First-principles data

r²SCAN+U+rVV10 gives α-gadolinium molybdate a computed direct band gap of 3.66 eV.
LDA gives the (10-1) surface of Y4Mg3Ir2 [P2/m] a specific surface energy of 0.87 J m⁻².
r²SCAN gives orthorhombic Ba₃Ti₃O₈ [Cmcm, No. 63] a density ρ of 5.64 g/cm³, a formation energy with respect to competing phases of 14 meV/atom, a cohesive energy of 6.30 eV/atom and a DOS at the Fermi level of 0.23 per eV per atom.
r²SCAN gives tetragonal NiAs₂O₄ [P4₂/mbc, No. 135] a net magnetic moment μ of 0.00 μB per atom.